DFT results

According to HSE06 (CP2K, on a learned potential's structure, repeats: 2x1x1), S hopping along Si³⁺-O-Si³⁺ at a Si(110)/SiO2 interface, model D (across 13: Si-O-Si 137°) has a defect formation energy relative to the atom in c-Si of 1.11 eV. At the HSE06 level, the O–Si(IV)–O hopping pathway for arsenic at the interface between Si(111) and SiO2 (structure B, around site no. 20, Si–O–Si bridges of 138° and 147°) shows a defect formation energy relative to the atom in c-Si of 3.05 eV. At the PET-MAD (a learned potential) level, Ge migration along Si⁰–C–O (C on the Si²⁺ site) at the Si(001)/SiO2 interface under +4.0% strain (model B, entry 12, Si–Si = 2.34 Å, ∠Si–O–Si = 138°) shows a defect formation energy relative to the atom in c-Si of 2.86 eV and a total-energy change for the migration step of -2.88 eV. According to HSE06 (VASP, on relaxed structures, arrangements: 3), O hopping along Si⁰-Si³⁺-O at a Si(111)/SiO2 interface, model E (entry 50: Si-Si 2.34 Å, Si-O-Si 136°) has a defect formation energy relative to the atom in c-Si of -0.77 eV. According to HSE06 (VASP, on relaxed structures, arrangements: 3), the silicon atom jump along the Si⁰–Si³⁺–O pathway at the -3.0%-strained Si(110)–SiO2 interface (entry 28 of model G, with Si–Si length 2.37 Å and Si–O–Si bond angle 144°) has a defect formation energy relative to the atom in c-Si of 3.48 eV. According to HSE06 (CP2K, on relaxed structures), C migration along the Si⁰-Si³⁺-O path at the Si(110)/SiO2 interface (model G, entry 17, Si-Si bond length 2.33 Å, Si-O-Si angle 136°) has a defect formation energy relative to the atom in c-Si of 0.8 eV. At the HSE06 (VASP, on a learned potential's structure, mesh: 2) level, Si(110)/SiO2 interface structure D with F moving along Si³⁺-O-Si³⁺ (across site 13, θ(Si-O-Si) = 137°) shows a defect formation energy relative to the atom in c-Si of -2.16 eV. At the HSE06 (VASP, on relaxed structures, force limit: 0.015) level, Ga hopping along Si⁰-Si²⁺-O at a Si(001)/SiO2 interface, model B (entry 34: Si-Si 2.34 Å, Si-O-Si 145°) shows a defect formation energy relative to the atom in c-Si of 2.41 eV. According to HSE06 (VASP, on relaxed structures), one boron atom migrating via the Si⁰–Si⁺¹–O pathway (entry 29, with a 2.37 Å Si–Si bond and a 141° Si–O–Si angle) at the model A interface between (001) silicon and SiO2 at a strain of -1.2% has a defect formation energy relative to the atom in c-Si of 1.28 eV. At the HSE06 level, the Si⁴⁺–O–Si⁴⁺ diffusion path of nitrogen across site 40 (Si–O–Si = 154°) in a-SiO2 structure A shows a defect formation energy relative to the atom in c-Si of 3.43 eV, a total-energy change for the migration step of -0.01 eV and an activation energy for migration of 0.11 eV. At the HSE06 level, the Ge jump along Si(0)-Si(2+)-O in model A of the SiO2/Si(001) interface (entry 38, with Si-Si bond length 2.34 Å and Si-O-Si bond angle 143°) shows a defect formation energy relative to the atom in c-Si of 4.79 eV. At the r²SCAN (VASP, on a learned potential's structure, cutoff ev: 750, spin orbit: False) level, the magnesium jump along the O–Sn–O linkage, where tin replaces Si⁴⁺, around site 20 in model A of the Si(110)–SiO2 interface (Si–O–Si bond angles 139° and 135°) shows a defect formation energy relative to the atom in c-Si of -5.72 eV. At the r²SCAN (VASP, on a learned potential's structure, mesh: 2, spin orbit: False) level, selenium diffusion via Si⁰–Si²⁺–Ge, with Ge on the O site, in SiO2/Si(001) interface model B (entry 45: d(Si–Si) = 2.33 Å, ∠Si–O–Si = 149°) shows a defect formation energy relative to the atom in c-Si of 0.64 eV. According to HSE06, Cs hopping along NH(for O)-Si⁴⁺-O in amorphous SiO2, model A (around 116: Si-O-Si 154° and 141°) has a defect formation energy relative to the atom in c-Si of -5.14 eV, a total-energy change for the migration step of 1.34 eV and an activation energy for migration of 2.75 eV. At the HSE06 level, P hopping along Si³⁺-NH(for O)-Si³⁺ at a Si(110)/SiO2 interface, model G (across 4: Si-O-Si 125°) shows a defect formation energy relative to the atom in c-Si of 4.37 eV, a total-energy change for the migration step of 0.820 eV and an activation energy for migration of 0.82 eV. According to PET-MAD (a learned potential), a single P atom hopping along the O-Si⁴⁺-O unit at site 5, with Si-O-Si bond angles of 129° and 154°, in model C of the +2.4%-strained SiO2/Si(110) interface has a defect formation energy relative to the atom in c-Si of 3.74 eV and a total-energy change for the migration step of -0.700 eV. At the HSE06 (VASP, on relaxed structures, arrangements: 3) level, interfacial B diffusing along the Se-Si(IV)-O pathway at SiO2/Si(111) with one O replaced by Se (model B, around site no. 27, θ(Si-O-Si) = 142° and 136°) shows a defect formation energy relative to the atom in c-Si of 1.02 eV. At the r²SCAN (VASP, on a learned potential's structure, mesh: 2) level, an atom of arsenic moving along Si(III)–O–Ge, with germanium in place of Si(III), at the interface between (001)-oriented silicon and SiO2 (model B, over bridge no. 6, 137° Si–O–Si angle) shows a defect formation energy relative to the atom in c-Si of 4.23 eV. At the PET-MAD (a learned potential) level, Pt hopping along Si³⁺-O-Si³⁺ at a Si(110)/SiO2 interface, model B (across 28: Si-O-Si 139°) at +0.5% strain shows a defect formation energy relative to the atom in c-Si of 3.61 eV. At the HSE06 level, the Ge hop at Si(110)/SiO2 (interface model G, path Si⁰-Ge-CH2 with Ge replacing Si³⁺ and CH2 replacing O, entry #7, Si-Si = 2.42 Å, Si-O-Si = 128°, strain ε = +4.0%) shows a defect formation energy relative to the atom in c-Si of 1.91 eV and a total-energy change for the migration step of 0.01 eV. At the HSE06 level, the Sn diffusion step along O-Si⁴⁺-O (site 9, θ(Si-O-Si) = 118°, 126°) in an amorphous SiO2 network with a VO defect (remark: the structure didn't stay intact) shows a defect formation energy relative to the atom in c-Si of 4.70 eV. At the HSE06 level, Bi hopping along Si³⁺-O-Si⁴⁺ at a Si(110)/SiO2 interface, model A (across 6: Si-O-Si 131°) shows a defect formation energy relative to the atom in c-Si of 1.95 eV. At the HSE06 level, Na moving from one O to the next past their shared Si⁴⁺ in model A of non-crystalline SiO2 (around site 40, with Si-O-Si angles of 128° and 128°) shows a defect formation energy relative to the atom in c-Si of -0.93 eV, a total-energy change for the migration step of -0.02 eV and an activation energy for migration of 0.91 eV. According to HSE06, H hopping along As(for O)-Si⁴⁺-CH2(for O) in amorphous SiO2, model B (around 25: Si-O-Si 128° and 129°) has a defect formation energy relative to the atom in c-Si of -2.77 eV. According to HSE06, Te jump in a-SiO2 (model C, path O–Si⁴⁺–O, site 1, θ(Si–O–Si) = 109°, 131°) has a defect formation energy relative to the atom in c-Si of 0.42 eV, a total-energy change for the migration step of 0.230 eV and an activation energy for migration of 1.90 eV. According to PET-MAD (a learned potential), interfacial Si migration in Si(110)/SiO2 (model G, entry 55, route Si(0)-C-O, C-substituted Si(+1) site, Si-Si = 2.34 Å, Si-O-Si = 150 deg, strain = +1.0%) has a defect formation energy relative to the atom in c-Si of 2.74 eV and a total-energy change for the migration step of -2.40 eV. At the HSE06 level, Si hopping along B(for Si⁰)-Si²⁺-O at a Si(110)/SiO2 interface, model D (entry 25: Si-Si 2.35 Å, Si-O-Si 134°) shows a defect formation energy relative to the atom in c-Si of 1.56 eV, a total-energy change for the migration step of 1.43 eV and an activation energy for migration of 1.44 eV. According to HSE06, Al hopping along Si⁴⁺-O-Si⁴⁺ in amorphous SiO2, model B (across 27: Si-O-Si 137°) has a defect formation energy relative to the atom in c-Si of 2.37 eV, a total-energy change for the migration step of 0.000 eV and an activation energy for migration of 0.57 eV. At the HSE06 level, the Si diffusion hop via O-Ir-O, with Ir on the Si⁴⁺ site, in SiO2/Si(110) interface model D (around site 29, ∠Si-O-Si = 158° and 144°) shows a defect formation energy relative to the atom in c-Si of -0.55 eV and a total-energy change for the migration step of -0.930 eV. At the r²SCAN (VASP, relaxed, arrangements: 3) level, Be diffusion in a-SiO2 via O–Ge–O (Ge at the Si⁴⁺ position, model E, around site 141, ∠Si–O–Si = 164° and 120°) shows a defect formation energy relative to the atom in c-Si of -0.85 eV. According to HSE06, the Se–Si¹⁺–O hop of As at Si(110)/SiO2 (interface model A, substitutional Se at the Si⁰ site, strain ε = -1.2%, entry 27, r(Si–Si) = 2.33 Å, θ(Si–O–Si) = 143°) has a defect formation energy relative to the atom in c-Si of 1.08 eV, a total-energy change for the migration step of 2.09 eV and an activation energy for migration of 2.19 eV.